Crystal  Space group  Theory  Result
AuPt₂Ba₃  Cmmm  DFT (r2SCAN)  real part of the dielectric function at 633 nm 12; Im(ε) at 633 nm 15
K4ZrS4  P-1  DFT (r2SCAN)  r2SCAN Eg w/o SOC 3.63 eV
Rh2CoSn  I4/mmm  DFT (r2SCAN)  number of 5p electrons per tin atom in filled states 2.7; EF-referenced center of mass of the occupied Sn 5p partial DOS -4.59 eV
IrPd₂Te₆  P3̄1m  r²SCAN+rVV10  450 nm reflectance 61 %; 550 nm reflectance 58 %; 633 nm reflectance 60 %; 650 nm reflectance 60 %
PaGaBaO₅  C2/c  DFT (r2SCAN)  electron effective mass me* at 4° from c 19 mₑ; effective electron mass at 4° to the a* axis 44 mₑ
InTlCl₂  Amm2  r²SCAN+rVV10  hull distance 27 meV atom⁻¹; atomisation energy per atom 3.01 eV/atom; volumetric mass density 5.61 g/cc; spin-orbit-corrected formation energy per atom -1.059 eV/atom
La3Sb2Se  P-3m1  r²SCAN+rVV10  bare intraband plasma frequency ħω_p 3.14 eV; smallest principal Drude plasma energy ħω_p 2.73 eV; lowest plasmon excitation energy 1.00 eV; energy width of the transparent range above the plasmon 0.19 eV; opaque-surface solar absorptance α_sol 64 %; visible transmittance T_vis at a film thickness of 10 nm 43 %
AuIr₄Y₅  P4/mmm  DFT (r2SCAN)  calculated VBM–CBM gap 0.00 eV
Nb₂P  Pnma  DFT (r2SCAN)  bare intraband plasma frequency ħω_p 4.33 eV; smallest principal Drude plasma energy ħω_p 3.89 eV; lowest plasmon excitation energy 21.24 eV; localised surface plasmon Q factor (−ε1/ε2) for 633 nm light 0.00; opaque-surface solar absorptance α_sol 37 %; visible transmittance T_vis at a film thickness of 10 nm 20 %
Rb8O3Cl2  C2/m  r²SCAN+rVV10  average volume of rubidium atoms by Bader partitioning 30.1 Å3; average volume of oxygen atoms by Bader partitioning 22.1 Å3; average volume of chlorine atoms by Bader partitioning 41.0 Å3
InY₆La  P4/mmm  DFT (r2SCAN)  unscreened plasma frequency 2.13 eV; root-mean-square Fermi velocity 2.86 ×10⁵ m/s; ρ·λ 32.9 ×10⁻¹⁶ Ω m²; minimum plasma frequency 2.01 eV; maximum plasma energy ħω_p 2.18 eV; ρ0λ along the best axis 31.1 ×10⁻¹⁶ Ω m²
C7H11NO8Sr  P-1  r²SCAN+rVV10  atomic volume 9.1 Å³ per atom
IrPtIn2  P4/mmm  DFT (r2SCAN)  number of 5d electrons per iridium atom in filled states 8.2; EF-referenced center of mass of the occupied Ir 5d partial DOS -2.76 eV; number of 5d electrons per platinum atom in filled states 9.1; EF-referenced center of mass of the occupied Pt 5d partial DOS -3.60 eV; number of 5s electrons per indium atom in filled states 1.0; EF-referenced center of mass of the occupied In 5s partial DOS -7.37 eV
InPd₂Y₂  Immm  DFT (r2SCAN)  number of 4d electrons per yttrium atom in filled states 1.9; EF-referenced center of mass of the occupied Y 4d partial DOS -2.28 eV; number of 4d electrons per palladium atom in filled states 9.3; EF-referenced center of mass of the occupied Pd 4d partial DOS -3.43 eV; number of 5s electrons per indium atom in filled states 1.2; EF-referenced center of mass of the occupied In 5s partial DOS -6.07 eV
V₅TiC₆  C2/m  DFT (r2SCAN)  g(EF) 0.51 per eV per atom
AgBaAs  I4₁md  r²SCAN+rVV10 shifted to the HSE06 gap  calculated offset of the absorption onset above the band gap 0.17 eV; direct-transition absorption onset at α = 10 × 10⁴ cm⁻¹ 1.73 eV; absorption coefficient at 589 nm from direct transitions 25 per μm; theoretical maximum power conversion efficiency of a 0.5 μm thick solar cell from direct absorption 15.0 %
AgRh₄La₆  Cmcm  DFT (r2SCAN)  average volume of lanthanum atoms by Bader partitioning 25.1 Å3; average volume of rhodium atoms by Bader partitioning 29.8 Å3; average volume of silver atoms by Bader partitioning 37.1 Å3
NaCaSmBr6  P-31c  r²SCAN+rVV10  electron band mass 1.70 mₑ
BeCd₃Te₄  I4̄2m  GW (G₀W₀@r²SCAN)  calculated VBM–CBM gap 2.35 eV
Cs2BaU2Se7  I4/mmm  r²SCAN+rVV10  atomic volume 35.1 Å³ per atom
PdCuF₄  P2₁/c  hybrid DFT (HSE06)  calculated VBM–CBM gap 2.73 eV
IrRuZrHf  F4̄3m  DFT (r2SCAN)  imaginary dielectric function ε2 (interband only) at 0.5 eV 47; imaginary dielectric function ε2 (interband only) at 0.75 eV 27; imaginary dielectric function ε2 (interband only) at 1 eV 20; imaginary dielectric function ε2 (interband only) at 1.25 eV 17; imaginary dielectric function ε2 (interband only) at 1.5 eV 14; imaginary dielectric function ε2 (interband only) at 2 eV 15
CsKSiSe3  C2/m  r²SCAN+rVV10  atomic volume 33.0 Å³ per atom
C4H5CdClN2O3  P21/c  r²SCAN+rVV10 shifted to the HSE06 gap  direct-transition absorption onset at α = 1 × 10⁴ cm⁻¹ 5.36 eV; calculated offset of the absorption onset above the band gap 0.01 eV; direct-transition absorption onset at α = 10 × 10⁴ cm⁻¹ 5.37 eV; absorption coefficient at 589 nm from direct transitions 0.00 per μm; theoretical maximum power conversion efficiency of a 0.5 μm thick solar cell from direct absorption 0.0 %